Relaxed structures from a DFT study of these cases:
- a 2-atom Nb cluster on bare Si(100), with buckled dimers (p(2×2))
- a single Nb adatom on bare Si(100), with buckled dimers (p(2×2))
- a 3-atom Nb cluster on bare Si(100), with buckled dimers (p(2×2))
- a 4-atom Nb cluster on bare Si(100), with buckled dimers (p(2×2))
- a 5-atom Nb cluster on bare Si(100), with buckled dimers (p(2×2))
- a 6-atom Nb cluster on bare Si(100), with buckled dimers (p(2×2))

They can include metastable forms and reference structures, such as a clean host or a free molecule. Learned potentials proposed many of the starting structures, and made any amorphous part.

A slab (H16Nb5Si56, net moment 3 μB), relaxed in r2SCAN+rVV10 with the first 32 atoms held:
77
Lattice="10.8715 0 0 0 10.8715 0 0 0 27.7" pbc="T T F"
H 0.814 0.798 2.007
H 6.227 0.815 2
H 1.92 1.904 2.007
H 7.338 1.927 2
H 3.515 3.532 2.007
H 8.969 3.509 2
H 4.622 4.638 2.007
H 10.08 4.621 2
H 6.25 6.233 2.007
H 0.791 6.251 2
H 7.356 7.34 2.007
H 1.903 7.362 2
H 3.533 8.945 2
H 8.951 8.968 2.007
H 4.644 10.056 2
H 10.057 10.074 2.007
Si 0 0 2.928
Si 5.436 0 2.928
Si 2.718 2.718 2.928
Si 8.154 2.718 2.928
Si 0 5.436 2.928
Si 5.436 5.436 2.928
Si 2.718 8.154 2.928
Si 8.154 8.154 2.928
Si 4.077 1.359 4.287
Si 9.513 1.359 4.287
Si 1.359 4.077 4.287
Si 6.795 4.077 4.287
Si 4.077 6.795 4.287
Si 9.513 6.795 4.287
Si 1.359 9.513 4.287
Si 6.795 9.513 4.287
Si 2.682 0.032 5.643
Si 8.14 0.01 5.643
Si 5.456 2.709 5.639
Si 2.726 5.421 5.627
Si 5.453 8.153 5.638
Si 10.858 8.152 5.639
Si 10.841 2.747 5.665
Si 8.194 5.396 5.655
Si 6.835 6.775 6.936
Si 1.315 1.385 6.995
Si 6.854 1.416 7.049
Si 4.098 4.077 6.954
Si 1.304 6.722 6.976
Si 9.472 9.498 6.968
Si 4.12 9.589 6.961
Si 9.492 4.037 7.146
Si 2.721 8.145 8.164
Si 10.756 0.044 8.299
Si 2.745 2.718 8.282
Si 5.546 5.368 8.252
Si 8.185 8.083 8.316
Si 5.472 0.071 8.373
Si 0.033 5.416 8.501
Si 8.141 2.686 8.607
Si 4.306 6.81 9.592
Si 1.312 9.62 9.591
Si 6.787 9.397 9.678
Si 4.112 1.514 9.761
Si 1.528 4.063 9.793
Si 6.724 4.137 9.842
Si 9.515 6.854 9.824
Si 9.463 1.159 9.92
Nb 4.064 9.38 10.127
Nb 1.729 7.119 10.312
Si 0.586 2.132 10.829
Si 2.33 0.49 10.981
Si 3.4 4.972 11.058
Si 10.441 8.67 11.143
Si 5.028 3.164 11.241
Si 8.027 5.602 11.195
Si 6.438 7.248 11.325
Si 8.427 10.243 11.263
Nb 3.992 7.292 12.123
Nb 2.001 9.063 12.081
Nb 5.878 9.503 12.062

A slab (H16Nb5Si56, net moment 1 μB), relaxed in r2SCAN+rVV10 with the first 32 atoms held:
77
Lattice="10.8715 0 0 0 10.8715 0 0 0 27.7" pbc="T T F"
H 0.814 0.798 2.007
H 6.227 0.815 2
H 1.92 1.904 2.007
H 7.338 1.927 2
H 3.515 3.532 2.007
H 8.969 3.509 2
H 4.622 4.638 2.007
H 10.08 4.621 2
H 6.25 6.233 2.007
H 0.791 6.251 2
H 7.356 7.34 2.007
H 1.903 7.362 2
H 3.533 8.945 2
H 8.951 8.968 2.007
H 4.644 10.056 2
H 10.057 10.074 2.007
Si 0 0 2.928
Si 5.436 0 2.928
Si 2.718 2.718 2.928
Si 8.154 2.718 2.928
Si 0 5.436 2.928
Si 5.436 5.436 2.928
Si 2.718 8.154 2.928
Si 8.154 8.154 2.928
Si 4.077 1.359 4.287
Si 9.513 1.359 4.287
Si 1.359 4.077 4.287
Si 6.795 4.077 4.287
Si 4.077 6.795 4.287
Si 9.513 6.795 4.287
Si 1.359 9.513 4.287
Si 6.795 9.513 4.287
Si 5.461 2.698 5.647
Si 10.858 2.706 5.641
Si 2.734 5.445 5.641
Si 8.143 5.431 5.635
Si 0.009 8.16 5.635
Si 2.733 10.851 5.647
Si 8.121 0.036 5.651
Si 5.396 8.191 5.651
Si 1.359 1.337 6.943
Si 4.104 4.074 6.943
Si 6.761 6.796 6.917
Si 9.515 9.543 6.918
Si 9.421 3.996 7.015
Si 1.445 6.883 7.015
Si 6.735 1.322 7.112
Si 4.111 9.576 7.112
Si 0.2 5.236 8.084
Si 2.836 2.601 8.216
Si 8.112 8.196 8.166
Si 5.458 5.43 8.28
Si 0.007 10.849 8.281
Si 8.074 2.676 8.524
Si 2.76 8.234 8.524
Si 5.385 0.051 8.64
Si 1.524 3.912 9.559
Si 9.393 6.914 9.614
Si 6.888 9.42 9.71
Si 9.615 1.306 9.752
Si 6.603 4.085 9.834
Si 4.13 6.693 9.751
Si 1.351 9.705 9.835
Si 3.954 1.482 9.925
Nb 9.775 4.274 10.039
Nb 1.162 6.532 10.039
Si 0.581 2.224 11.045
Si 3.212 4.855 11.045
Si 7.806 5.753 11.035
Si 10.554 8.501 11.035
Si 5.759 7.729 11.131
Si 8.579 10.548 11.131
Si 2.275 0.461 11.346
Si 4.975 3.162 11.344
Nb 8.129 8.178 11.741
Nb 0.886 4.55 12.073
Nb 10.123 6.184 12.154

A slab (H16Nb5Si56, net moment 1 μB), relaxed in PBEsol with the first 32 atoms held:
77
Lattice="10.8715 0 0 0 10.8715 0 0 0 27.7" pbc="T T F"
H 0.814 0.798 2.007
H 6.227 0.815 2
H 1.92 1.904 2.007
H 7.338 1.927 2
H 3.515 3.532 2.007
H 8.969 3.509 2
H 4.622 4.638 2.007
H 10.08 4.621 2
H 6.25 6.233 2.007
H 0.791 6.251 2
H 7.356 7.34 2.007
H 1.903 7.362 2
H 3.533 8.945 2
H 8.951 8.968 2.007
H 4.644 10.056 2
H 10.057 10.074 2.007
Si 0 0 2.928
Si 5.436 0 2.928
Si 2.718 2.718 2.928
Si 8.154 2.718 2.928
Si 0 5.436 2.928
Si 5.436 5.436 2.928
Si 2.718 8.154 2.928
Si 8.154 8.154 2.928
Si 4.077 1.359 4.287
Si 9.513 1.359 4.287
Si 1.359 4.077 4.287
Si 6.795 4.077 4.287
Si 4.077 6.795 4.287
Si 9.513 6.795 4.287
Si 1.359 9.513 4.287
Si 6.795 9.513 4.287
Si 0.008 2.729 5.644
Si 5.421 2.712 5.63
Si 2.671 5.484 5.643
Si 8.138 5.463 5.63
Si 5.412 8.165 5.64
Si 8.208 10.822 5.633
Si 2.73 10.865 5.635
Si 0.035 8.119 5.665
Si 6.747 1.245 6.928
Si 4.036 4.101 6.902
Si 1.399 1.377 6.957
Si 9.592 4.2 6.984
Si 6.779 6.814 6.962
Si 3.989 9.439 7.042
Si 9.57 9.484 7
Si 1.401 6.846 7.149
Si 8.167 2.7 8.065
Si 5.318 5.501 8.223
Si 2.689 2.804 8.284
Si 8.147 8.152 8.296
Si 0.162 10.799 8.288
Si 5.394 10.757 8.357
Si 10.849 5.513 8.529
Si 2.713 8.201 8.65
Si 9.554 1.239 9.494
Si 6.551 4.003 9.503
Si 4.116 1.501 9.612
Si 1.364 4.026 9.803
Si 4.141 6.699 9.838
Si 9.442 6.943 9.837
Si 6.735 9.318 9.769
Nb 6.828 1.454 9.998
Si 1.329 9.678 9.975
Nb 9.186 3.772 10.143
Si 7.557 5.814 10.894
Si 8.555 10.385 10.878
Si 0.42 2.191 11.064
Si 2.464 0.65 11.191
Si 2.776 5.316 11.228
Si 5.897 7.57 11.233
Si 4.341 3.634 11.34
Si 10.337 8.728 11.264
Nb 4.983 1.377 11.97
Nb 8.867 1.844 11.968
Nb 6.824 3.499 11.996

A slab (H16Nb5Si56, net moment 1 μB), relaxed in rev-vdW-DF2 with the first 32 atoms held:
77
Lattice="10.8715 0 0 0 10.8715 0 0 0 27.7" pbc="T T F"
H 0.814 0.798 2.007
H 6.227 0.815 2
H 1.92 1.904 2.007
H 7.338 1.927 2
H 3.515 3.532 2.007
H 8.969 3.509 2
H 4.622 4.638 2.007
H 10.08 4.621 2
H 6.25 6.233 2.007
H 0.791 6.251 2
H 7.356 7.34 2.007
H 1.903 7.362 2
H 3.533 8.945 2
H 8.951 8.968 2.007
H 4.644 10.056 2
H 10.057 10.074 2.007
Si 0 0 2.928
Si 5.436 0 2.928
Si 2.718 2.718 2.928
Si 8.154 2.718 2.928
Si 0 5.436 2.928
Si 5.436 5.436 2.928
Si 2.718 8.154 2.928
Si 8.154 8.154 2.928
Si 4.077 1.359 4.287
Si 9.513 1.359 4.287
Si 1.359 4.077 4.287
Si 6.795 4.077 4.287
Si 4.077 6.795 4.287
Si 9.513 6.795 4.287
Si 1.359 9.513 4.287
Si 6.795 9.513 4.287
Si 5.423 2.715 5.646
Si 8.142 5.458 5.639
Si 8.201 10.829 5.647
Si 2.728 10.866 5.648
Si 0.01 2.727 5.653
Si 2.676 5.477 5.664
Si 0.033 8.119 5.678
Si 5.413 8.164 5.655
Si 4.047 4.102 6.947
Si 6.763 1.27 6.964
Si 1.396 1.375 6.983
Si 9.578 4.177 7.005
Si 6.785 6.81 6.984
Si 9.562 9.485 7.017
Si 3.991 9.446 7.068
Si 1.385 6.832 7.173
Si 8.162 2.718 8.166
Si 2.691 2.795 8.327
Si 5.332 5.509 8.277
Si 8.143 8.153 8.33
Si 0.149 10.801 8.321
Si 5.406 10.777 8.384
Si 10.825 5.492 8.568
Si 2.71 8.19 8.664
Si 9.551 1.218 9.578
Si 6.543 4.021 9.607
Si 4.079 1.461 9.683
Si 6.725 9.324 9.805
Si 1.373 4.031 9.85
Si 4.159 6.732 9.887
Si 9.411 6.93 9.897
Si 1.299 9.631 10.002
Nb 6.787 1.453 10.133
Nb 9.141 3.719 10.346
Si 8.535 10.371 10.956
Si 0.464 2.191 11.143
Si 7.535 5.858 11.064
Si 2.437 0.567 11.275
Si 2.816 5.305 11.28
Si 4.374 3.594 11.394
Si 5.843 7.672 11.357
Si 10.348 8.678 11.382
Nb 4.958 1.319 12.071
Nb 8.924 1.806 12.114
Nb 6.867 3.487 12.123

A slab (H16Nb5Si56, net moment 1 μB), relaxed in PBEsol with the first 32 atoms held:
77
Lattice="10.8715 0 0 0 10.8715 0 0 0 27.7" pbc="T T F"
H 0.814 0.798 2.007
H 6.227 0.815 2
H 1.92 1.904 2.007
H 7.338 1.927 2
H 3.515 3.532 2.007
H 8.969 3.509 2
H 4.622 4.638 2.007
H 10.08 4.621 2
H 6.25 6.233 2.007
H 0.791 6.251 2
H 7.356 7.34 2.007
H 1.903 7.362 2
H 3.533 8.945 2
H 8.951 8.968 2.007
H 4.644 10.056 2
H 10.057 10.074 2.007
Si 0 0 2.928
Si 5.436 0 2.928
Si 2.718 2.718 2.928
Si 8.154 2.718 2.928
Si 0 5.436 2.928
Si 5.436 5.436 2.928
Si 2.718 8.154 2.928
Si 8.154 8.154 2.928
Si 4.077 1.359 4.287
Si 9.513 1.359 4.287
Si 1.359 4.077 4.287
Si 6.795 4.077 4.287
Si 4.077 6.795 4.287
Si 9.513 6.795 4.287
Si 1.359 9.513 4.287
Si 6.795 9.513 4.287
Si 2.689 0.02 5.643
Si 8.138 0.017 5.636
Si 5.449 2.717 5.626
Si 2.722 5.424 5.616
Si 5.459 8.148 5.639
Si 10.846 8.162 5.636
Si 10.841 2.747 5.669
Si 8.204 5.387 5.653
Si 4.09 4.082 6.939
Si 6.851 6.773 6.929
Si 1.316 1.369 6.99
Si 6.865 1.449 7.02
Si 1.276 6.702 6.951
Si 9.45 9.498 6.972
Si 4.137 9.585 6.959
Si 9.49 4.032 7.155
Si 2.623 8.194 8.099
Si 5.543 5.372 8.225
Si 5.517 0.081 8.334
Si 10.728 0.065 8.313
Si 2.761 2.691 8.264
Si 8.184 8.075 8.334
Si 0.03 5.418 8.504
Si 8.126 2.693 8.615
Si 4.287 6.805 9.559
Si 1.29 9.608 9.559
Si 4.17 1.521 9.74
Si 6.758 9.403 9.655
Si 1.547 4.074 9.765
Si 6.711 4.166 9.833
Si 9.55 6.882 9.841
Si 9.347 1.096 9.961
Nb 4.02 9.394 9.961
Si 0.66 1.942 10.326
Nb 1.734 7.122 10.277
Si 2.419 0.479 10.962
Si 3.384 4.97 11.023
Si 8.007 5.65 11.179
Si 6.409 7.297 11.234
Si 10.493 8.675 11.187
Si 5.032 3.182 11.254
Si 8.333 10.137 11.32
Nb 2.112 9.062 12.024
Nb 5.674 9.524 11.989
Nb 4 7.307 12.062

A slab (H16Nb5Si56, net moment 1 μB), relaxed in rev-vdW-DF2 with the first 32 atoms held:
77
Lattice="10.8715 0 0 0 10.8715 0 0 0 27.7" pbc="T T F"
H 0.814 0.798 2.007
H 6.227 0.815 2
H 1.92 1.904 2.007
H 7.338 1.927 2
H 3.515 3.532 2.007
H 8.969 3.509 2
H 4.622 4.638 2.007
H 10.08 4.621 2
H 6.25 6.233 2.007
H 0.791 6.251 2
H 7.356 7.34 2.007
H 1.903 7.362 2
H 3.533 8.945 2
H 8.951 8.968 2.007
H 4.644 10.056 2
H 10.057 10.074 2.007
Si 0 0 2.928
Si 5.436 0 2.928
Si 2.718 2.718 2.928
Si 8.154 2.718 2.928
Si 0 5.436 2.928
Si 5.436 5.436 2.928
Si 2.718 8.154 2.928
Si 8.154 8.154 2.928
Si 4.077 1.359 4.287
Si 9.513 1.359 4.287
Si 1.359 4.077 4.287
Si 6.795 4.077 4.287
Si 4.077 6.795 4.287
Si 9.513 6.795 4.287
Si 1.359 9.513 4.287
Si 6.795 9.513 4.287
Si 5.457 2.707 5.647
Si 2.728 5.416 5.633
Si 2.678 0.035 5.652
Si 8.145 0.007 5.65
Si 10.839 2.751 5.678
Si 8.194 5.398 5.664
Si 5.452 8.155 5.652
Si 10.854 8.153 5.651
Si 1.308 1.379 7.015
Si 4.095 4.07 6.97
Si 1.291 6.701 6.987
Si 6.835 6.776 6.957
Si 9.464 9.492 6.994
Si 4.114 9.593 6.977
Si 6.864 1.42 7.059
Si 9.483 4.039 7.168
Si 2.69 8.154 8.166
Si 10.735 0.057 8.336
Si 2.749 2.7 8.306
Si 5.546 5.362 8.271
Si 5.486 0.08 8.399
Si 8.176 8.082 8.359
Si 0.027 5.414 8.538
Si 8.132 2.695 8.647
Si 4.306 6.808 9.61
Si 1.31 9.63 9.605
Si 6.807 9.425 9.736
Si 4.168 1.552 9.798
Si 1.509 4.029 9.814
Si 6.718 4.158 9.893
Si 9.522 6.867 9.877
Si 9.44 1.157 9.979
Nb 4.066 9.368 10.1
Nb 1.722 7.151 10.359
Si 0.587 2.099 10.891
Si 2.397 0.48 10.982
Si 3.337 4.993 11.075
Si 10.436 8.671 11.241
Si 8.063 5.584 11.286
Si 5.044 3.188 11.366
Si 6.504 7.296 11.39
Si 8.379 10.27 11.36
Nb 4.039 7.337 12.133
Nb 2.015 9.079 12.126
Nb 5.755 9.528 12.1

A slab (H16Nb6Si56, net moment 2 μB), relaxed in r2SCAN+rVV10 with the first 32 atoms held:
78
Lattice="10.8715 0 0 0 10.8715 0 0 0 27.7" pbc="T T F"
H 0.814 0.798 2.007
H 6.227 0.815 2
H 1.92 1.904 2.007
H 7.338 1.927 2
H 3.515 3.532 2.007
H 8.969 3.509 2
H 4.622 4.638 2.007
H 10.08 4.621 2
H 6.25 6.233 2.007
H 0.791 6.251 2
H 7.356 7.34 2.007
H 1.903 7.362 2
H 3.533 8.945 2
H 8.951 8.968 2.007
H 4.644 10.056 2
H 10.057 10.074 2.007
Si 0 0 2.928
Si 5.436 0 2.928
Si 2.718 2.718 2.928
Si 8.154 2.718 2.928
Si 0 5.436 2.928
Si 5.436 5.436 2.928
Si 2.718 8.154 2.928
Si 8.154 8.154 2.928
Si 4.077 1.359 4.287
Si 9.513 1.359 4.287
Si 1.359 4.077 4.287
Si 6.795 4.077 4.287
Si 4.077 6.795 4.287
Si 9.513 6.795 4.287
Si 1.359 9.513 4.287
Si 6.795 9.513 4.287
Si 2.705 0.017 5.633
Si 5.467 2.697 5.65
Si 2.712 5.423 5.639
Si 5.448 8.146 5.633
Si 10.863 8.143 5.639
Si 8.138 0.027 5.65
Si 10.837 2.757 5.662
Si 8.189 5.406 5.663
Si 1.34 1.38 6.944
Si 4.1 4.073 6.944
Si 6.812 6.78 6.944
Si 9.512 9.532 6.945
Si 1.237 6.669 7.013
Si 4.096 9.536 6.963
Si 6.867 1.428 7.095
Si 9.49 4.058 7.138
Si 2.689 2.76 8.245
Si 2.656 8.091 8.152
Si 8.196 8.126 8.245
Si 10.798 0.085 8.271
Si 5.52 5.362 8.271
Si 5.465 0.029 8.361
Si 8.178 2.742 8.634
Si 10.835 5.4 8.6
Si 3.933 1.36 9.634
Si 6.795 9.369 9.634
Si 4.224 6.688 9.656
Si 1.252 9.661 9.656
Si 9.648 1.319 9.874
Si 1.438 3.924 9.86
Si 6.754 4.213 9.874
Si 9.36 6.874 9.86
Nb 3.869 9.305 9.961
Nb 1.68 7.116 10.371
Si 5.067 2.981 11.097
Si 3.317 4.816 11.126
Si 10.252 8.753 11.126
Si 8.416 10.504 11.098
Si 2.316 0.516 11.193
Si 5.952 7.75 11.192
Nb 5.873 0.438 11.324
Si 0.512 2.266 11.355
Si 7.702 5.947 11.355
Nb 3.624 7.171 12.146
Nb 1.735 9.06 12.146
Nb 4.402 9.837 12.513

A slab (H16Nb6Si56), relaxed in r2SCAN+rVV10 with the first 32 atoms held:
78
Lattice="10.8715 0 0 0 10.8715 0 0 0 27.7" pbc="T T F"
H 0.814 0.798 2.007
H 6.227 0.815 2
H 1.92 1.904 2.007
H 7.338 1.927 2
H 3.515 3.532 2.007
H 8.969 3.509 2
H 4.622 4.638 2.007
H 10.08 4.621 2
H 6.25 6.233 2.007
H 0.791 6.251 2
H 7.356 7.34 2.007
H 1.903 7.362 2
H 3.533 8.945 2
H 8.951 8.968 2.007
H 4.644 10.056 2
H 10.057 10.074 2.007
Si 0 0 2.928
Si 5.436 0 2.928
Si 2.718 2.718 2.928
Si 8.154 2.718 2.928
Si 0 5.436 2.928
Si 5.436 5.436 2.928
Si 2.718 8.154 2.928
Si 8.154 8.154 2.928
Si 4.077 1.359 4.287
Si 9.513 1.359 4.287
Si 1.359 4.077 4.287
Si 6.795 4.077 4.287
Si 4.077 6.795 4.287
Si 9.513 6.795 4.287
Si 1.359 9.513 4.287
Si 6.795 9.513 4.287
Si 8.145 0.001 5.638
Si 0.035 2.685 5.635
Si 5.441 2.704 5.638
Si 2.731 5.435 5.639
Si 8.115 5.476 5.635
Si 0.004 8.163 5.639
Si 5.395 8.192 5.665
Si 2.752 10.835 5.665
Si 9.466 4.035 6.903
Si 1.404 1.329 6.984
Si 6.714 1.274 7.023
Si 4.1 4.08 6.967
Si 6.76 6.844 6.984
Si 1.43 6.862 7.001
Si 9.519 9.532 6.967
Si 4.089 9.529 7.157
Si 8.11 2.677 8.244
Si 10.865 5.43 8.156
Si 2.822 2.654 8.296
Si 5.4 5.481 8.316
Si 8.088 8.259 8.296
Si 0.044 10.837 8.316
Si 5.449 0.014 8.607
Si 2.707 8.144 8.567
Si 9.547 1.33 9.646
Si 1.299 3.856 9.586
Si 6.765 4.111 9.647
Si 9.291 6.735 9.586
Si 4.043 1.45 9.887
Si 4.106 6.686 9.866
Si 1.249 9.544 9.866
Si 6.885 9.48 9.886
Nb 9.494 4.059 10.079
Nb 0.955 6.393 10.386
Si 0.726 1.936 11.12
Si 3.129 4.823 11.136
Si 7.369 6.164 11.121
Si 10.257 8.568 11.135
Si 2.396 0.303 11.219
Si 5.091 3.208 11.199
Si 5.737 7.833 11.217
Si 8.642 10.529 11.199
Nb 9.332 2.083 12.096
Nb 7.517 3.9 12.098
Nb 0.689 4.338 12.086
Nb 9.771 6.128 12.086

A slab (H16Nb6Si56), relaxed in r2SCAN+rVV10 with the first 32 atoms held:
78
Lattice="10.8715 0 0 0 10.8715 0 0 0 27.7" pbc="T T F"
H 0.814 0.798 2.007
H 6.227 0.815 2
H 1.92 1.904 2.007
H 7.338 1.927 2
H 3.515 3.532 2.007
H 8.969 3.509 2
H 4.622 4.638 2.007
H 10.08 4.621 2
H 6.25 6.233 2.007
H 0.791 6.251 2
H 7.356 7.34 2.007
H 1.903 7.362 2
H 3.533 8.945 2
H 8.951 8.968 2.007
H 4.644 10.056 2
H 10.057 10.074 2.007
Si 0 0 2.928
Si 5.436 0 2.928
Si 2.718 2.718 2.928
Si 8.154 2.718 2.928
Si 0 5.436 2.928
Si 5.436 5.436 2.928
Si 2.718 8.154 2.928
Si 8.154 8.154 2.928
Si 4.077 1.359 4.287
Si 9.513 1.359 4.287
Si 1.359 4.077 4.287
Si 6.795 4.077 4.287
Si 4.077 6.795 4.287
Si 9.513 6.795 4.287
Si 1.359 9.513 4.287
Si 6.795 9.513 4.287
Si 0.01 2.727 5.634
Si 5.42 2.731 5.63
Si 8.158 5.451 5.634
Si 5.405 8.172 5.648
Si 2.731 10.845 5.648
Si 8.171 10.851 5.63
Si 2.683 5.467 5.663
Si 0.036 8.115 5.663
Si 1.355 1.338 6.947
Si 6.764 1.325 6.946
Si 6.77 6.795 6.946
Si 4.054 4.091 6.951
Si 9.626 4.194 7
Si 9.53 9.486 6.951
Si 3.991 9.431 7.09
Si 1.378 6.811 7.152
Si 8.215 2.779 8.144
Si 2.668 2.744 8.252
Si 5.357 5.499 8.276
Si 8.18 8.103 8.252
Si 0.062 10.794 8.276
Si 5.402 10.838 8.312
Si 0.03 5.465 8.597
Si 2.691 8.127 8.652
Si 9.604 1.254 9.638
Si 4.067 1.464 9.613
Si 6.69 4.169 9.637
Si 6.9 9.503 9.612
Nb 6.974 1.538 9.936
Si 1.514 3.995 9.872
Si 4.134 6.649 9.891
Si 9.431 6.95 9.871
Si 1.213 9.571 9.891
Nb 9.233 3.797 10.342
Si 2.458 0.369 11.113
Si 5.806 7.892 11.111
Si 0.619 2.146 11.175
Si 4.93 3.077 11.159
Si 7.582 6.055 11.174
Si 8.511 10.365 11.16
Si 3.204 4.902 11.338
Si 10.336 8.641 11.338
Nb 5.056 10.489 11.399
Nb 9.098 1.821 12.107
Nb 7.257 3.663 12.107
Nb 6.411 0.975 12.587

A slab (H16Nb6Si56), relaxed in r2SCAN+rVV10 with the first 32 atoms held:
78
Lattice="10.8715 0 0 0 10.8715 0 0 0 27.7" pbc="T T F"
H 0.814 0.798 2.007
H 6.227 0.815 2
H 1.92 1.904 2.007
H 7.338 1.927 2
H 3.515 3.532 2.007
H 8.969 3.509 2
H 4.622 4.638 2.007
H 10.08 4.621 2
H 6.25 6.233 2.007
H 0.791 6.251 2
H 7.356 7.34 2.007
H 1.903 7.362 2
H 3.533 8.945 2
H 8.951 8.968 2.007
H 4.644 10.056 2
H 10.057 10.074 2.007
Si 0 0 2.928
Si 5.436 0 2.928
Si 2.718 2.718 2.928
Si 8.154 2.718 2.928
Si 0 5.436 2.928
Si 5.436 5.436 2.928
Si 2.718 8.154 2.928
Si 8.154 8.154 2.928
Si 4.077 1.359 4.287
Si 9.513 1.359 4.287
Si 1.359 4.077 4.287
Si 6.795 4.077 4.287
Si 4.077 6.795 4.287
Si 9.513 6.795 4.287
Si 1.359 9.513 4.287
Si 6.795 9.513 4.287
Si 2.707 0.019 5.632
Si 5.468 2.696 5.65
Si 2.713 5.422 5.632
Si 5.45 8.147 5.632
Si 10.862 8.145 5.633
Si 8.137 0.028 5.65
Si 10.836 2.757 5.66
Si 8.188 5.405 5.66
Si 1.344 1.387 6.945
Si 4.104 4.079 6.942
Si 6.819 6.784 6.945
Si 9.519 9.537 6.942
Si 1.238 6.67 6.999
Si 4.103 9.542 6.963
Si 6.869 1.43 7.104
Si 9.489 4.057 7.147
Si 2.651 8.086 8.135
Si 2.693 2.773 8.243
Si 8.208 8.129 8.243
Si 10.81 0.083 8.267
Si 5.519 5.374 8.267
Si 5.466 0.031 8.362
Si 8.177 2.741 8.647
Si 10.837 5.401 8.592
Si 3.937 1.377 9.637
Si 4.191 6.692 9.638
Si 6.813 9.372 9.638
Si 1.257 9.627 9.639
Si 9.659 1.304 9.88
Si 1.436 3.924 9.861
Si 6.741 4.223 9.88
Si 9.359 6.872 9.861
Nb 3.879 9.314 9.942
Nb 1.644 7.08 10.338
Si 5.06 3.006 11.104
Si 8.441 10.496 11.105
Si 2.317 0.511 11.155
Si 3.286 4.829 11.154
Si 5.947 7.751 11.155
Si 10.264 8.722 11.155
Nb 5.887 0.453 11.333
Si 0.514 2.25 11.33
Si 7.686 5.949 11.331
Nb 3.618 7.21 12.113
Nb 1.774 9.054 12.113
Nb 4.497 9.933 12.484

A slab (H16Nb6Si56), relaxed in r2SCAN+rVV10 with the first 32 atoms held:
78
Lattice="10.8715 0 0 0 10.8715 0 0 0 27.7" pbc="T T F"
H 0.814 0.798 2.007
H 6.227 0.815 2
H 1.92 1.904 2.007
H 7.338 1.927 2
H 3.515 3.532 2.007
H 8.969 3.509 2
H 4.622 4.638 2.007
H 10.08 4.621 2
H 6.25 6.233 2.007
H 0.791 6.251 2
H 7.356 7.34 2.007
H 1.903 7.362 2
H 3.533 8.945 2
H 8.951 8.968 2.007
H 4.644 10.056 2
H 10.057 10.074 2.007
Si 0 0 2.928
Si 5.436 0 2.928
Si 2.718 2.718 2.928
Si 8.154 2.718 2.928
Si 0 5.436 2.928
Si 5.436 5.436 2.928
Si 2.718 8.154 2.928
Si 8.154 8.154 2.928
Si 4.077 1.359 4.287
Si 9.513 1.359 4.287
Si 1.359 4.077 4.287
Si 6.795 4.077 4.287
Si 4.077 6.795 4.287
Si 9.513 6.795 4.287
Si 1.359 9.513 4.287
Si 6.795 9.513 4.287
Si 5.438 2.734 5.641
Si 10.826 2.766 5.643
Si 2.716 5.438 5.611
Si 0.03 8.121 5.643
Si 8.218 10.848 5.64
Si 2.676 0.039 5.652
Si 8.149 5.42 5.662
Si 5.426 8.124 5.666
Si 6.916 1.433 6.943
Si 1.324 1.452 6.974
Si 4.104 4.148 6.956
Si 1.317 6.684 7.014
Si 6.784 6.741 7.024
Si 3.919 9.406 6.977
Si 9.612 9.521 7.005
Si 9.52 4.121 7.101
Si 5.448 10.837 7.989
Si 8.271 8.066 8.231
Si 2.713 2.841 8.253
Si 0.043 0.1 8.373
Si 5.441 5.375 8.441
Si 2.551 8.056 8.407
Si 8.171 2.808 8.545
Si 0.012 5.407 8.567
Si 4.06 1.375 9.427
Si 6.866 9.305 9.59
Nb 6.75 1.032 9.821
Si 4.085 6.798 9.757
Si 9.483 6.875 9.821
Si 9.495 1.22 9.888
Si 1.438 3.974 9.875
Nb 4.164 9.603 9.919
Si 6.655 4.077 10.037
Si 1.486 10.443 10.171
Nb 1.716 7.977 10.833
Si 0.55 1.994 11.058
Si 10.258 8.82 11.119
Si 2.667 5.517 11.24
Si 5.291 2.372 11.332
Si 7.839 5.836 11.286
Si 6.263 7.681 11.284
Si 8.369 10.275 11.35
Nb 2.901 1.255 11.619
Nb 5.751 10.4 11.854
Nb 3.952 7.512 12.212
Si 3.138 9.827 12.442

A slab (H16Nb6Si56), relaxed in PBEsol with the first 32 atoms held:
78
Lattice="10.8715 0 0 0 10.8715 0 0 0 27.7" pbc="T T F"
H 0.814 0.798 2.007
H 6.227 0.815 2
H 1.92 1.904 2.007
H 7.338 1.927 2
H 3.515 3.532 2.007
H 8.969 3.509 2
H 4.622 4.638 2.007
H 10.08 4.621 2
H 6.25 6.233 2.007
H 0.791 6.251 2
H 7.356 7.34 2.007
H 1.903 7.362 2
H 3.533 8.945 2
H 8.951 8.968 2.007
H 4.644 10.056 2
H 10.057 10.074 2.007
Si 0 0 2.928
Si 5.436 0 2.928
Si 2.718 2.718 2.928
Si 8.154 2.718 2.928
Si 0 5.436 2.928
Si 5.436 5.436 2.928
Si 2.718 8.154 2.928
Si 8.154 8.154 2.928
Si 4.077 1.359 4.287
Si 9.513 1.359 4.287
Si 1.359 4.077 4.287
Si 6.795 4.077 4.287
Si 4.077 6.795 4.287
Si 9.513 6.795 4.287
Si 1.359 9.513 4.287
Si 6.795 9.513 4.287
Si 0.043 2.677 5.634
Si 5.437 2.708 5.632
Si 2.736 5.431 5.636
Si 8.109 5.484 5.634
Si 0 8.167 5.637
Si 8.148 10.868 5.633
Si 5.39 8.196 5.66
Si 2.756 10.831 5.66
Si 9.455 4.023 6.882
Si 1.413 1.322 6.983
Si 6.697 1.257 7
Si 4.104 4.082 6.97
Si 1.446 6.877 6.985
Si 6.754 6.853 6.983
Si 9.521 9.535 6.971
Si 4.092 9.532 7.156
Si 10.868 5.433 8.093
Si 8.095 2.66 8.211
Si 2.835 2.64 8.294
Si 5.397 5.492 8.318
Si 8.075 8.271 8.296
Si 0.056 10.833 8.318
Si 5.45 0.016 8.609
Si 2.711 8.146 8.566
Si 1.282 3.84 9.539
Si 9.275 6.717 9.54
Si 9.561 1.359 9.612
Si 6.793 4.125 9.613
Si 4.067 1.466 9.891
Si 4.082 6.677 9.866
Si 1.241 9.518 9.866
Si 6.902 9.506 9.891
Nb 9.52 4.083 9.953
Nb 0.977 6.412 10.269
Si 0.748 1.894 11.136
Si 3.092 4.798 11.099
Si 7.328 6.183 11.137
Si 10.232 8.527 11.098
Si 2.42 0.281 11.19
Si 5.119 3.244 11.186
Si 5.717 7.857 11.19
Si 8.68 10.559 11.185
Nb 9.338 2.133 12.035
Nb 7.565 3.903 12.037
Nb 0.647 4.327 11.996
Nb 9.762 6.083 11.998
